Calculated properties

At the r2SCAN level, the (101) surface of PtGe2Si21O48 (C2) (remark: may be polar) shows a surface energy of 1.33 J/m2.

At the r2SCAN+rVV10 level, the (22-1) surface of LaC2IO6 (C2/c) shows a surface energy of 0.53 J/m2.

According to r2SCAN+D4, a (20-1)-oriented monoclinic NbS6Ta2 surface (C2/m) has a surface energy of 0.14 J/m2.

At the r2SCAN+rVV10 level, a (-121)-oriented triclinic AuHg7In32Se24 surface (P1) shows a surface energy of 0.40 J/m2.

At the r2SCAN+rVV10 level, a (0001)-oriented rhombohedral F6MgPb surface (R-3) shows a surface energy of 0.65 J/m2.

According to r2SCAN+rVV10, a (221)-oriented cubic NiSc surface (Pm-3m) (spin-paired calculation) has a surface energy of 1.84 J/m2.

At the r2SCAN level, a (105)-oriented tetragonal AsBaBiZn surface (I4/mmm) shows a surface energy of 0.47 J/m2.

At the r2SCAN+rVV10 level, a (10-12)-oriented hexagonal CsNdS2 surface (P63/mmc) shows a surface energy of 0.62 J/m2.